Computed values

Compound & Space group & Case & Theory & Minimum N-Si distance [Å] & Minimum N-Pd distance [Å] & Offset of the nitrogen atom from the closest occupied silicon site (perfect-crystal position) [Å] & Shortest N–V_Si distance [Å] \\
\hline
Pd2Si & P-62m & nitrogen trapped by the silicon vacancy, the lowest of the inequivalent Si sites, N next to 1 Si and 3 Pd, host Si displaced off the lattice sites & r2SCAN & 1.78 & 2.15 & 1.43 & 2.1 \\